Calculated properties

ordered Cs0.25Rb0.75AsH in P1 / HSE06 / average distance from Rb to its 3 nearest neighbors: 2.986 Å